formula & symmetry & system & functional & remark & result \\
\hline
Al4 P3 Sb1 & P3m1, No. 156 & - & WC & - & cell volume per atom 22.8 Å^3/atom \\
Cu1 Li1 Ti4 & Cmmm, No. 65 & at the lattice parameters of Zr$_4$LiCu & hybrid DFT (HSE06) & - & calculated bandgap energy 0.00 eV \\
Sr3SnSe4 & Pm-3m & - & PET-OMAD-S (machine-learned potential) & - & cell volume per atom 28.9 Å^3/atom \\
Ir1 Si1 Ti1 & P$\bar{6}$2m, No. 189 & - & MACE-MPA-0 (machine-learned potential) & - & cell volume per atom 14.5 Å^3/atom \\
Ga1 Ir1 Ti1 Zn1 & F$\bar{4}$3m, No. 216 & at the lattice parameters of MgTiIrGa & DFT (r2SCAN) & - & calculated E$_g$ (direct) 0.663 eV \\
Au1 In1 Ni2 & P4/mmm, No. 123 & - & hybrid DFT (HSE06) & doubtful & average band velocity magnitude at E$_F$ 5.615 10⁵ m/s \\
VW2NbC4 & Cmmm & - & optPBE-vdW & - & calculated bandgap energy 0.00 eV \\
Ge1 Nb4 S4 Si3 & I$\bar{4}$2m, No. 121 & at the lattice parameters of Nb$_4$Si$_3$GeSe$_4$ & HSE06+D3(BJ) & - & electronic density of states near the Fermi level (within about 0.4 eV) 0.289 states/eV per atom \\